## monoclinic Ge9Sn2Si (Cm)
r2SCAN results
volume: 24 Å³/atom

## monoclinic ScInN2 (C2/m)
r2SCAN+D3(BJ) results
volume: 12 Å³/atom